Relaxed structures from a DFT study of Na on Mg's site next to a vacancy of O in MgO (Fm-3m)

They can include metastable forms, forms that only their symmetry keeps from distorting, and reference structures, such as a clean host or a free molecule. Many lattices were held, and may come from another functional. Learned potentials proposed many of the starting structures, and made any amorphous part.

A supercell with the defect (79 Mg, 1 Na and 79 O atoms, net moment 1 μB), relaxed in HSE06:
159
Lattice="4.2038 8.4076 -8.4076 8.4076 8.4076 4.2038 8.4076 -8.4076 4.2038" pbc="T T T"
Mg 4.201 6.317 -6.321
O 6.307 6.32 -6.321
Mg 8.402 6.304 -6.307
Mg 8.401 10.51 -6.306
Mg 6.284 8.407 -6.184
O 8.395 2.112 -4.203
Mg 10.528 2.082 -4.205
O 2.104 4.204 -4.203
Mg 4.202 4.204 -4.204
O 6.304 4.205 -4.203
Mg 8.41 4.198 -4.204
O 10.5 4.215 -4.207
Mg 12.599 4.233 -4.205
O 4.208 6.295 -4.191
Mg 6.3 6.295 -4.188
O 8.4 6.309 -4.207
Mg 10.504 6.305 -4.207
O 6.318 8.408 -4.168
Mg 8.411 8.408 -4.189
O 10.502 8.408 -4.209
O 8.4 10.507 -4.207
Mg 10.503 10.51 -4.207
O 10.5 12.6 -4.207
Mg 12.6 12.583 -4.206
Mg 6.314 0 -2.106
O 8.397 0 -2.093
Mg 10.53 0 -2.123
O 2.105 2.087 -2.085
Mg 4.197 2.101 -2.099
O 6.297 2.099 -2.096
Mg 8.413 2.097 -2.108
O 10.514 2.103 -2.103
Mg 12.613 2.087 -2.119
O 14.715 2.09 -2.118
O 4.2 4.2 -2.096
Mg 6.306 4.2 -2.099
O 8.407 4.2 -2.103
Mg 10.513 4.199 -2.108
O 12.616 4.218 -2.093
Mg 14.709 4.222 -2.093
O 6.307 6.301 -2.097
Mg 8.407 6.298 -2.103
O 10.509 6.305 -2.109
Mg 12.61 6.309 -2.102
O 14.711 6.312 -2.099
Mg 16.82 6.313 -2.095
O 8.411 8.408 -2.103
Mg 10.512 8.408 -2.111
O 12.613 8.408 -2.108
Mg 14.716 8.408 -2.104
Mg 8.407 10.517 -2.103
O 10.509 10.51 -2.109
Mg 12.61 10.507 -2.102
O 14.71 10.503 -2.099
Mg 16.819 10.501 -2.096
Mg 10.513 12.616 -2.108
O 12.615 12.598 -2.092
Mg 14.71 12.592 -2.093
O 12.637 0.002 -1.994
Mg 6.316 -2.109 0
O 8.408 -2.101 -0.004
Mg 10.515 -2.096 -0.005
Na 0.013 -0.002 0.001
Mg 4.281 0.001 0.002
O 6.312 0 0.003
Mg 8.416 0 -0.006
O 10.502 0 0.007
Mg 12.599 0.001 0.027
O 4.184 2.089 0.001
Mg 6.315 2.11 0
O 8.408 2.101 -0.004
Mg 10.514 2.097 -0.006
O 12.616 2.113 0.013
Mg 14.709 2.113 0.017
Mg 2.082 2.224 -0.001
Mg 4.212 4.222 0.002
O 6.302 4.2 0.001
Mg 8.408 4.202 -0.001
O 10.511 4.205 0.001
Mg 12.61 4.203 0
O 14.711 4.203 0.001
Mg 16.818 4.209 -0.001
Mg 6.312 6.309 0.005
O 8.414 6.294 -0.01
Mg 10.505 6.295 -0.017
O 12.607 6.31 0.005
Mg 14.712 6.305 0.003
O 16.803 6.296 0.001
Mg 18.937 6.326 -0.001
Mg 8.399 8.408 -0.025
O 10.525 8.408 -0.035
Mg 12.618 8.408 -0.014
O 14.704 8.407 0.005
Mg 16.807 8.407 -0.001
O 18.817 8.407 0.001
Mg 10.505 10.52 -0.017
O 12.606 10.506 0.005
Mg 14.712 10.51 0.003
O 8.435 8.409 1.992
Mg 10.489 8.408 1.982
Mg 6.309 -4.206 2.106
O 8.41 -4.189 2.091
Mg 10.506 -4.185 2.093
O 6.298 -2.095 2.096
Mg 8.409 -2.098 2.096
O 10.51 -2.096 2.101
Mg 12.612 -2.103 2.107
O 4.181 0.002 2.089
Mg 6.313 0 2.106
O 8.404 0 2.101
Mg 10.508 0 2.102
O 12.611 0 2.108
Mg 14.712 0 2.112
O 6.299 2.096 2.096
Mg 8.408 2.098 2.096
O 10.51 2.096 2.1
Mg 12.612 2.103 2.106
O 14.714 2.107 2.107
Mg 6.308 4.206 2.105
O 8.411 4.189 2.091
Mg 10.505 4.185 2.092
O 12.608 4.209 2.108
Mg 14.713 4.207 2.104
O 16.814 4.209 2.101
O 6.31 6.305 2.102
Mg 8.408 6.318 2.116
O 10.511 6.32 2.119
Mg 12.606 6.305 2.105
O 14.704 6.309 2.107
Mg 16.82 6.31 2.096
O 18.925 6.305 2.1
O 12.589 8.408 2.118
O 8.433 -6.194 4.202
O 10.523 -4.165 4.204
O 8.404 -2.093 4.201
Mg 10.513 -2.089 4.204
O 12.617 -2.098 4.206
Mg 8.408 0 4.202
O 10.508 0 4.201
Mg 12.617 0 4.208
O 14.709 0 4.197
O 8.404 2.093 4.201
Mg 10.513 2.089 4.204
O 12.617 2.098 4.206
Mg 14.72 2.099 4.209
O 16.821 2.115 4.193
O 10.523 4.164 4.205
Mg 12.619 4.185 4.206
O 14.709 4.208 4.205
Mg 16.816 4.205 4.203
O 8.432 6.195 4.203
Mg 10.491 6.184 4.203
O 12.588 6.32 4.205
O 12.607 -4.206 6.303
O 12.601 0 6.297
Mg 14.733 0.001 6.323
O 14.717 2.102 6.307
Mg 16.815 2.088 6.323
O 12.607 4.205 6.303
